Simulation summary

Task: estimate the PBEsol result for MgTaRuIr [F$\bar{4}$3m, no. 216].
Answer: isotropic shear modulus μ (Hill approximation) 125.0 GPa, Young's modulus (Voigt–Reuss–Hill average) 318.3 GPa, elastic constant C$_{11}$ 393.1 GPa, elastic constant C$_{12}$ 154.4 GPa, elastic constant C$_{44}$ 128.9 GPa and Poisson's ratio (Hill) 0.273

Task: estimate the PET-OMat-S (machine-learned potential) result for ZrTiAs2 [P-6m2].
Answer: isotropic shear modulus μ (Hill approximation) 65.47 GPa, Young's modulus (Voigt–Reuss–Hill average) 165.7 GPa, elastic constant C$_{11}$ 172.7 GPa, elastic constant C$_{12}$ 76.14 GPa, elastic constant C$_{13}$ 93.24 GPa and elastic constant C$_{33}$ 194.2 GPa

Task: estimate the PET-MAD-S 1.6 (machine-learned potential) result for TaNb$_{5}$ [C2/m, no. 12].
Answer: isotropic shear modulus μ (Hill approximation) 15.70 GPa, Young's modulus (Voigt–Reuss–Hill average) 44.95 GPa, Poisson's ratio (Hill) 0.431, isotropic aggregate V$_{P}$ 3.644 km/s, polycrystalline shear wave velocity 1.266 km/s and elastic-constant Debye temperature T$_{D}$ 162.8 K

Task: estimate the r2SCAN result for AgMnInS$_{3}$ [P1, no. 1].
Answer: isotropic shear modulus μ (Hill approximation) 15.50 GPa, Young's modulus (Voigt–Reuss–Hill average) 42.76 GPa, maximum zone-centre vibrational frequency of the computational cell 339.1 cm-1, largest local magnetic moment (spin contribution) 4.287 Bohr magnetons, Poisson's ratio (Hill) 0.379 and isotropic aggregate V$_{P}$ 4.256 km/s

Task: estimate the MACE-MPA-0 (machine-learned potential) result for RuAl$_{7}$ [P2/m, no. 10].
Answer: isotropic shear modulus μ (Hill approximation) 39.75 GPa, Young's modulus (Voigt–Reuss–Hill average) 105.7 GPa, Poisson's ratio (Hill) 0.330, isotropic aggregate V$_{P}$ 6.332 km/s, polycrystalline shear wave velocity 3.188 km/s and elastic-constant Debye temperature T$_{D}$ 427.9 K

Task: estimate the PET-OMAD-S (machine-learned potential) result for Ba2ZnWO6 [Fm-3m].
Answer: isotropic shear modulus μ (Hill approximation) 58.24 GPa, Young's modulus (Voigt–Reuss–Hill average) 152.8 GPa, elastic constant C$_{11}$ 184.0 GPa, elastic constant C$_{12}$ 110.7 GPa, elastic constant C$_{44}$ 79.43 GPa and Poisson's ratio (Hill) 0.311

Task: estimate the SevenNet-l3i5 (machine-learned potential) result for LaHfBiO6 [P312].
Answer: isotropic shear modulus μ (Hill approximation) 44.66 GPa, Young's modulus (Voigt–Reuss–Hill average) 118.6 GPa, elastic constant C$_{11}$ 214.7 GPa, elastic constant C$_{12}$ 117.3 GPa, elastic constant C$_{13}$ 82.13 GPa and elastic constant C$_{33}$ 116.4 GPa

Q: What does SevenNet-l3i5 (machine-learned potential) give for PbBiO$_{2}$F [P2$_{1}$/m, no. 11]?
A: The isotropic shear modulus μ (Hill approximation) is 17.50 GPa, the Young's modulus (Voigt–Reuss–Hill average) is 46.80 GPa, the Poisson's ratio (Hill) is 0.337, the isotropic aggregate V$_{P}$ is 2.953 km/s, the polycrystalline shear wave velocity is 1.464 km/s and the elastic-constant Debye temperature T$_{D}$ is 183.3 K.

Task: estimate the PET-MAD-S 1.6 (machine-learned potential) result for SrMgZn4 [P6/mmm].
Answer: isotropic shear modulus μ (Hill approximation) 35.55 GPa, Young's modulus (Voigt–Reuss–Hill average) 87.01 GPa, elastic constant C$_{11}$ 120.5 GPa, elastic constant C$_{12}$ 35.22 GPa, elastic constant C$_{13}$ 18.30 GPa and elastic constant C$_{33}$ 94.33 GPa

Q: What does MACE-MPA-0 (machine-learned potential) give for Hg$_{2}$SSe [I$\bar{4}$2d, no. 122]?
A: The isotropic shear modulus μ (Hill approximation) is 13.35 GPa, the Young's modulus (Voigt–Reuss–Hill average) is 36.32 GPa, the elastic constant C$_{11}$ is 52.41 GPa, the elastic constant C$_{12}$ is 39.07 GPa, the elastic constant C$_{13}$ is 38.98 GPa and the elastic constant C$_{33}$ is 52.08 GPa.

Task: estimate the PET-OMat-S (machine-learned potential) result for CaPdCuGa$_{2}$ [I$\bar{4}$m2, no. 119].
Answer: isotropic shear modulus μ (Hill approximation) 8.45 GPa, Young's modulus (Voigt–Reuss–Hill average) 24.36 GPa, elastic constant C$_{11}$ 103.0 GPa, elastic constant C$_{12}$ 35.72 GPa, elastic constant C$_{13}$ 73.79 GPa and elastic constant C$_{33}$ 83.81 GPa

Q: What does PET-OMat-S (machine-learned potential) give for BaCaV$_{2}$Ni$_{2}$Sb$_{4}$ [C222, no. 21]?
A: The isotropic shear modulus μ (Hill approximation) is 18.03 GPa, the Young's modulus (Voigt–Reuss–Hill average) is 48.36 GPa, the maximum zone-centre vibrational frequency of the computational cell is 267.1 cm-1, the alloy formation enthalpy from the I$\bar{4}$m2 parent compounds BaVNiSb$_{2}$ and CaVNiSb$_{2}$ is 15.72 meV per atom, the Poisson's ratio (Hill) is 0.341 and the isotropic aggregate V$_{P}$ is 3.479 km/s.